Calculations on tetragonal VTaO4 (I-4m2) with DFT-PBEsol yield a ΔEf of -2.64 eV/atom.

Calculations on Nb6InPt (Pm-3) (1 + 1 superlattice) with rSCAN (remark: doubtful: it includes the strain energy of another functional's geometry) yield a ΔEf of -0.23 eV/atom.

With DFT (LDA), we obtain for CuPt-ordered In0.5Ga0.5Sb (remark: doubtful: it includes the strain energy of another functional's geometry) a ΔEf of -0.05 eV/atom.

Calculations on trigonal ordered PtSe0.5S0.5Te (P3m1) (superlattice with 2/2 periodicity) with DFT-PBE (remark: doubtful: it includes the strain energy of another functional's geometry) yield a ΔEf of -0.29 eV/atom.

Calculations on monoclinic AlGaNP (Pm) (superlattice with 1/1 periodicity) with PET-MAD-S 1.6 (machine-learned potential) yield a ΔEf of -0.56 eV/atom.

With PET-OMat-S (machine-learned potential), we obtain for FeNiB2 (Amm2) a ΔEf of -0.30 eV/atom.

Calculations on a 2D form of Bi2S3 with PET-MAD-S 1.6+D3(BJ) (machine-learned potential) yield a ΔEf of -0.45 eV/atom.

Calculations on BaSrPt2Al2 (Pmm2) (2 + 2 superlattice) with DFT-PBEsol yield a ΔEf of -0.70 eV/atom.